Computed values

Calculations on a Mg_Ga center in α-GaN with DD-RSH-CAM (remark: a further charge may be stable; this method missed its lab check) yield a maximum stable charge state of 0.00 e and a lower end of the stable charge-state range of -1 e.

Calculations on Br_Te defect in a free-standing 2H-MoTe2 monolayer with DFT-HSE06 yield a highest stable charge state of 1 e and a lowest accessible stable charge state q of -1 e.